Mn3NPt (P-4m2, No. 115), neutral O interstitial, simulation box of 40 atoms by DFT-PBEsol => N(E) within ~0.4 eV of EF 0.840 states/eV per atom, spin polarisation of the electronic states near the Fermi level 8.56 %, net μ_spin per cell 1.656 Bohr magnetons, highest spin magnetic moment among all atomic sites 2.734 Bohr magnetons
S3Ti2 (R-3, No. 148), P-on-S substitution, 1 of 18 replaced by DFT-r2SCAN => N(E) within ~0.4 eV of EF 0.581 states/eV per atom
Mo2Nb2S3Se5 (P3m1, No. 156), Ta-on-Nb substitution (site 2 of 2), 1 of 6 replaced by rVV10 => N(E) within ~0.4 eV of EF 0.451 states/eV per atom
ScTaRuFe (F-43m), W substituting for Ta, 1 in 8 by OFR2 => N(E) within ~0.4 eV of EF 0.554 states/eV per atom
Mo3S5Se3V (P3m1, No. 156), neutral vacant Se site (site 2 of 3), simulation box of 36 atoms by DFT-r2SCAN => N(E) within ~0.4 eV of EF 0.137 states/eV per atom, spin polarisation of the electronic states near the Fermi level -33.97 %, net μ_spin per cell 2.876 Bohr magnetons, highest spin magnetic moment among all atomic sites 0.956 Bohr magnetons
AuCu2Mg (I4/mmm, No. 139) by DFT-PBEsol => N(E) within ~0.4 eV of EF 0.297 states/eV per atom, Voigt–Reuss–Hill shear modulus 45.97 GPa, Hill-averaged Young's modulus 122.7 GPa, C11 159.9 GPa, C12 96.83 GPa, C13 111.6 GPa
Au2AgTe4 (C2/c), neutral N interstitial, 28-atom cell by optPBE-vdW => N(E) within ~0.4 eV of EF 0.403 states/eV per atom
CoIr2Ru (I-4m2, No. 119) by DFT-r2SCAN => N(E) within ~0.4 eV of EF 1.194 states/eV per atom